Task: estimate the revTPSS result for FePdAs [P4/nmm, no. 129].
Answer: total magnetic moment per atom 0.81 μB/atom

Q: What does DFT-HSE06 give for Y₄FeRuCo₂ [Pm, no. 6] (+1.5% biaxial strain in the (010) plane) (remark: doubtful: the cell isn't fully relaxed)?
A: The total magnetic moment per atom is 0.60 μB/atom.

Q: What does DFT-PBEsol give for CrCo₄Ga₃ [P4/mmm, no. 123] (at 16 GPa)?
A: The total magnetic moment per atom is 0.42 μB/atom.
As measured, CoCr0.25Ga0.75 (alloy) at ambient pressure has a saturation moment per atom of 0.35 μB (0 K, quenched, bulk magnetic measurements).

Task: estimate the optPBE-vdW result for V₃MnGa₂C₂ [P6̄m2, no. 187].
Answer: total magnetic moment per atom 0.33 μB/atom

Q: What does DFT-r2SCAN give for CoMnNi₄ [Pm, no. 6]?
A: The total magnetic moment per atom is 1.37 μB/atom.

Q: What does DFT-PBEsol give for Re₃Fe₃Ga₂ [Pmmm, no. 47] (on the lattice of Mn3Fe3Ga2)?
A: The total magnetic moment per atom is 0.69 μB/atom.

Q: What does DFT-r2SCAN give for Fe₅Co [P2/m, no. 10]?
A: The total magnetic moment per atom is 2.45 μB/atom.

Task: estimate the HSE03 result for CuFeBr₂I₂ [P1, no. 1] (+1% biaxial strain in the (001) plane).
Answer: total magnetic moment per atom 0.00 μB/atom

Task: estimate the DFT-HSE06 result for CrWN₂ [Cm, no. 8] (-2.25% biaxial strain in the (001) plane).
Answer: total magnetic moment per atom 0.00 μB/atom

Task: estimate the DFT-PBEsol result for Mn₃WO₆ [R3̄, no. 148] (-0.5% uniaxial strain along [11-20]) (remark: not the ground state).
Answer: total magnetic moment per atom 1.50 μB/atom

Task: estimate the PBEsol+U result for LaMnSbO₆ [P312, no. 149] (+1% biaxial strain in the (0001) plane).
Answer: total magnetic moment per atom 0.33 μB/atom

Q: What does DD-r2SCANH give for elpasolite Cs₂KCrF₆?
A: The total magnetic moment per atom is 0.30 μB/atom.

Q: What does DFT-HSE06 give for FeSnPb [Ima2] (on the lattice of RuSnPb)?
A: The total magnetic moment per atom is 0.88 μB/atom.

Q: What does DFT-HSE06 give for SrMnNiGe₂ [C2, no. 5]?
A: The total magnetic moment per atom is 0.76 μB/atom.

Task: estimate the rev-vdW-DF2 result for WV₂S₂Se₄ [P3m1, no. 156].
Answer: total magnetic moment per atom 0.19 μB/atom

Q: What does DFT-r2SCAN give for EuIn₂ [Imma, no. 74] (on the lattice of EuCd2)?
A: The total magnetic moment per atom is 2.47 μB/atom.

Task: estimate the v2-sregTM result for PrVO₃ [Pm3̄m, no. 221].
Answer: total magnetic moment per atom 0.79 μB/atom

Q: What does DFT-HSE06 give for TaFe [Pm3̄m, no. 221] (spins tetrahedral)?
A: The total magnetic moment per atom is 0.00 μB/atom.

Task: estimate the DFT-PBEsol result for Mn6GaGe [P4/mmm] (remark: not the ground state).
Answer: total magnetic moment per atom 1.18 μB/atom

Q: What does SCAN+rVV10 give for MnSn₆ [Cmcm, no. 63] (at 4 GPa)?
A: The total magnetic moment per atom is 0.51 μB/atom.

Task: estimate the DFT-PBEsol result for LiLu₂RuO₆ [C2/m, no. 12].
Answer: total magnetic moment per atom 0.30 μB/atom

Task: estimate the DFT-HSE06 result for La₂CuN₃ [Immm, no. 71].
Answer: total magnetic moment per atom 0.05 μB/atom

Q: What does DFT-r2SCAN give for TiZnAu [I4mm, no. 107]?
A: The total magnetic moment per atom is 0.33 μB/atom.

Q: What does HSEsol give for Sr2MnO3 [C2/c] (+2% biaxial strain in the (001) plane) (remark: not the ground state)?
A: The total magnetic moment per atom is 0.83 μB/atom.